At the rev-vdW-DF2 level, ferroelectric orthorhombic hafnium dioxide shows an electron effective mass of 1.96 m0.

According to rigid-ion Morse (force field), ZrTi3O8 [P2/m] (+3% biaxial strain in the (100) plane) has an E(ε) − E(0) of 21.79 meV atom⁻¹ and a mean biaxial stress (tension positive) of 10.22 GPa.